Q: What does HSE06 on r²SCAN geometries give for Cr substituting for Ge at the Lomer dislocation in Ge (space group Fd-3m) (Burgers vector 1/2⟨110⟩, line along ⟨110⟩, glide plane (001), core structure: 5/7 ring, one defect per 16.1 Å of line) (remark: not checked against measurements; an electronic state is unsure; the crystal between the cell's cores is strongly sheared)?
A: The most stable charge state at the dislocation core with the Fermi level 12% of the way up the gap is -2 e, the equilibrium charge state q in the bulk for E_F = E_VBM + 12% of E_g is 0.00 e, the bulk defect level (0/-1) above E_v is 0.36 eV and the bulk defect level (-1/-2) above E_v is 0.74 eV.

Task: estimate the HSE06 on r²SCAN geometries result for an extra Pd atom in amorphous Si3N4 (Fermi level at mid-gap) (remark: not checked against measurements; a learned potential made the glass; the guest binds to a flaw of the glass in some cells).
Answer: preferred charge state 0.00 e

Q: What does HSE06 on r²SCAN geometries give for Be interstitial at the 90° Shockley partial dislocation in Si (space group Fd-3m) (Burgers vector 1/6⟨112⟩, line along ⟨110⟩, glide plane (111), core structure: glide set, with the single-period reconstruction, one defect per 15.4 Å of line) (remark: not checked against measurements)?
A: The thermodynamically stable defect charge state at the core, midgap Fermi level is 0.00 e, the thermodynamically stable defect charge state in bulk, midgap Fermi level is 1 e, the charge transition level ε(+2/+1) at the dislocation core, relative to the bulk VBM is 0.26 eV, the charge transition level ε(+1/0) at the dislocation core, relative to the bulk VBM is 0.30 eV, the bulk defect level (+2/+1) above E_v is 0.42 eV and the bulk defect level (+1/0) above E_v is 0.89 eV.

Q: What does r²SCAN+rVV10 on r²SCAN geometries give for an extra Rh atom in amorphous GeO2 (Fermi level at mid-gap) (remark: not checked against measurements; a learned potential made the glass)?
A: The preferred charge state is 1 e.

Q: What does HSE06 on r²SCAN geometries give for Fe substituting for Ga at the As-core vacancy-type Frank partial dislocation in GaAs (space group F-43m) (Burgers vector 1/3⟨111⟩, line along ⟨110⟩, fault plane (111), lowest core structure found, one defect per 16.0 Å of line) (remark: not checked against measurements)?
A: The thermodynamically stable defect charge state at the core, midgap Fermi level is -1 e, the thermodynamically stable defect charge state in bulk, midgap Fermi level is -1 e and the bulk defect level (0/-1) above E_v is 0.36 eV.

Q: What does HSE06 on r²SCAN geometries give for copper on the zinc sublattice at the Zn-core 30° Shockley partial dislocation in ZnS (space group F-43m) (Burgers vector 1/6⟨112⟩, line along ⟨110⟩, glide plane (111), core structure: glide set, unreconstructed, one defect per 15.2 Å of line) (remark: not checked against measurements)?
A: The thermodynamically stable defect charge state at the core, midgap Fermi level is -1 e, the thermodynamically stable defect charge state in bulk, midgap Fermi level is -1 e and the bulk defect level (0/-1) above E_v is 1.05 eV.

Task: estimate the r²SCAN+rVV10 on r²SCAN geometries result for In_i in a-SiCN:H ([H] = 21 at.%) (Fermi level at mid-gap) (remark: not checked against measurements; the glass is a bond-switching model; the cell was lower at charge 0, which isn't counted; the guest binds to a flaw of the glass in some cells).
Answer: preferred charge state 1 e

Task: estimate the HSE06 on r²SCAN geometries result for an extra Y atom in fluorosilicate glass (SiOF) with 7% F (Fermi level at mid-gap) (remark: not checked against measurements; the glass is a bond-switching model).
Answer: preferred charge state 1 e

Q: What does HSE06 on r²SCAN geometries give for nitrogen on the silicon sublattice at the Si-core 90° Shockley partial dislocation in SiC (space group F-43m) (Burgers vector 1/6⟨112⟩, line along ⟨110⟩, glide plane (111), core structure: glide set, with the double-period reconstruction, one defect per 12.3 Å of line) (remark: not checked against measurements)?
A: The thermodynamically stable defect charge state at the core, midgap Fermi level is 1 e, the thermodynamically stable defect charge state in bulk, midgap Fermi level is 1 e, the charge transition level ε(+1/0) at the dislocation core, relative to the bulk VBM is 1.20 eV, the charge transition level ε(0/-1) at the dislocation core, relative to the bulk VBM is 1.94 eV, the bulk defect level (+1/0) above E_v is 1.86 eV and the bulk defect level (0/-1) above E_v is 2.19 eV.

Task: estimate the DFT (r2SCAN) result for an additional magnesium atom in the amorphous HfO2 matrix (Fermi level at mid-gap) (remark: not checked against measurements; a learned potential made the glass).
Answer: preferred charge state 2 e

Task: estimate the HSE06 on r²SCAN geometries result for interstitial H at the Zn core of the 30° Shockley partial in ZnTe (space group F-43m) (Burgers vector 1/6⟨112⟩, line along ⟨110⟩, glide plane (111), core structure: glide set, unreconstructed, one defect per 17.3 Å of line) (remark: not checked against measurements).
Answer: thermodynamically stable defect charge state at the core, midgap Fermi level -1 e, thermodynamically stable defect charge state in bulk, midgap Fermi level 1 e and bulk defect level (+1/-1) above E_v 1.14 eV

Task: estimate the HSE06 on r²SCAN geometries result for Be interstitial at the c-type screw TD in AlN (space group P63mc) (Burgers vector [0001], line along [0001], lowest core structure found, one defect per 10.0 Å of line) (remark: not checked against measurements).
Answer: thermodynamically stable defect charge state at the core, midgap Fermi level 0.00 e, thermodynamically stable defect charge state in bulk, midgap Fermi level 2 e, charge transition level ε(+2/0) at the dislocation core, relative to the bulk VBM 2.30 eV, charge transition level ε(0/-1) at the dislocation core, relative to the bulk VBM 3.53 eV, bulk defect level (+2/+1) above E_v 3.64 eV and bulk defect level (+1/0) above E_v 4.36 eV

Task: estimate the HSE06 on r²SCAN geometries result for Be_Al at the As core of the perfect 60° dislocation in AlAs (space group F-43m) (Burgers vector 1/2⟨110⟩, line along ⟨110⟩, glide plane (111), core structure: glide set, with a 5/7 ring and a single period, one defect per 16.1 Å of line) (remark: not checked against measurements).
Answer: thermodynamically stable defect charge state at the core, midgap Fermi level 1 e and thermodynamically stable defect charge state in bulk, midgap Fermi level -1 e

Q: What does DD-PBE0 on r²SCAN geometries give for an additional zirconium atom in the amorphous Si3N4 matrix (Fermi level at mid-gap) (remark: not checked against measurements; a learned potential made the glass; no lower charge was tried; the guest binds to a flaw of the glass in some cells)?
A: The preferred charge state is 0.00 e.

Q: What does HSE06 on r²SCAN geometries give for In-site Mg at the 90° P-core Shockley partial in InP (space group F-43m) (Burgers vector 1/6⟨112⟩, line along ⟨110⟩, glide plane (111), core structure: glide set, with the double-period reconstruction, one defect per 16.7 Å of line) (remark: not checked against measurements)?
A: The thermodynamically stable defect charge state at the core, midgap Fermi level is -1 e and the thermodynamically stable defect charge state in bulk, midgap Fermi level is -1 e.

Q: What does HSE06 on r²SCAN geometries give for In on B's site at the As core of the 90° Shockley partial in BAs (space group F-43m) (Burgers vector 1/6⟨112⟩, line along ⟨110⟩, glide plane (111), core structure: glide set, with the double-period reconstruction, one defect per 13.5 Å of line) (remark: not checked against measurements)?
A: The most stable charge state at the dislocation core with the Fermi level 46% of the way up the gap is -2 e and the equilibrium charge state q in the bulk for E_F = E_VBM + 46% of E_g is 0.00 e.

Task: estimate the HSE06 on r²SCAN geometries result for H interstitial at the Cd-core 30° Shockley partial dislocation in CdTe (space group F-43m) (Burgers vector 1/6⟨112⟩, line along ⟨110⟩, glide plane (111), core structure: glide set, unreconstructed, one defect per 18.5 Å of line) (remark: not checked against measurements).
Answer: thermodynamically stable defect charge state at the core, midgap Fermi level -1 e, thermodynamically stable defect charge state in bulk, midgap Fermi level 1 e and bulk defect level (+1/-1) above E_v 1.34 eV

Q: What does PBEsol on r²SCAN geometries give for an additional ruthenium atom in the amorphous MgAl2O4 matrix (Fermi level at mid-gap) (remark: not checked against measurements; a learned potential made the glass)?
A: The preferred charge state is 2 e.

Q: What does PBEsol on r²SCAN geometries give for one extra Ni atom in a BPSG network with three B and two P to every 14 Si (Fermi level at mid-gap) (remark: not checked against measurements; the glass is a bond-switching model)?
A: The preferred charge state is 1 e.

Q: What does PBEsol on r²SCAN geometries give for an additional tin atom in the amorphous Ta2O5 matrix (Fermi level at mid-gap) (remark: not checked against measurements; a learned potential made the glass)?
A: The preferred charge state is 2 e.

Q: What does DFT (r2SCAN) give for an extra Ir atom in OSG (SiCOH) with a CH3:Si ratio of 1:3 (Fermi level at mid-gap) (remark: not checked against measurements; the glass is a bond-switching model)?
A: The preferred charge state is 0.00 e.

Task: estimate the DFT (r2SCAN) result for an extra Al atom in amorphous HfAl2O5 (Fermi level at mid-gap) (remark: not checked against measurements; a learned potential made the glass).
Answer: preferred charge state 3 e

Task: estimate the DD-PBE0 on r²SCAN geometries result for an extra Ge atom in hydrogenated amorphous silicon carbide (SiC:H) with 42% H (Fermi level at mid-gap) (remark: not checked against measurements; the glass is a bond-switching model; no lower charge was tried).
Answer: preferred charge state 0.00 e

Task: estimate the HSE06 on r²SCAN geometries result for an additional rhodium atom in the amorphous TiSi2O6 matrix (Fermi level at mid-gap) (remark: not checked against measurements; a learned potential made the glass).
Answer: preferred charge state 1 e